orthorhombic Na2PRb (Pmmn)
functional: DD-r2SCANH with spin-orbit coupling
calculated Eg: 1.3 eV

cubic Ni16O32SbTi7 (P-43m)
functional: HSE06
ΔHf: -2.1 eV/atom

ZrOsSi (P-62m)
functional: r²SCAN
ΔHf: -0.9 eV/atom

Fe7Ni5 (P4/mmm)
functional: r²SCAN
Wulff-averaged surface energy: 2.43 J m-2
flatness of the Wulff construction: 1.02
degree of elongation of the equilibrium particle shape: 1
degree of sphericity of the equilibrium crystal habit: 0.96
nanoparticle formation energy (size 5 nm): 0.149 eV/atom

kyanite (Al2O5Si) (P-1)
functional: HSE06
calculated Eg: 7.7 eV
lab value: band gap = 9.4 eV (kyanite, 300 K, normal-incidence specular reflectance)

orthorhombic As2BaCu (Cmcm)
functional: r2SCAN+rVV10
ΔHf: -0.8 eV/atom

orthorhombic Cu6GeIn (001) (Pmm2)
functional: r²SCAN
r2SCAN-calculated energy of nondissociative adsorption of H2O: -0.43 eV

wolframite-type MgWO4 (P2/c)
functional: r2SCAN+U
ΔHf: -2.6 eV/atom
lab value: formation enthalpy = -1515.9 kJ/mol (monoclinic, 298.15 K)

monoclinic Al2CaO4 (P21), compare: structure
functional: LDA
calculated Eg (LDA): 4.38 eV

orthorhombic GaKSb4 (101) (Pnma)
functional: the study of adsorption in HSE06 (starting from r2SCAN's structures)
E_ads of CO (HSE06): -0.14 eV

rhombohedral Cd4S5Zn (R3m)
functional: r2SCAN+rVV10
V/N: 24 Å3/atom

orthorhombic Hf2O6Ti (Pbcn)
functional: HSE06
ΔHf: -3.5 eV/atom

orthorhombic Cs2Pd3Se4 (Fmmm)
functional: r2SCAN+rVV10
bulk modulus B0: 26 GPa

monoclinic Ca4Fe9O17 (C2)
functional: HSE06
calculated Eg: 0.0 eV

hexagonal Sn3Zr5 (P63/mcm)
functional: r²SCAN
mean energy for a set of vacant lattice sites: 2.28 eV

triclinic CrO6Zr2 (001) (P-1)
functional: r2SCAN+U+rVV10
γ_surf: 1.2 J m-2